Simulation summary

At the r²SCAN level, tungsten(VI) oxytetrabromide in P1 shows a computed energy gap of 1.28 eV.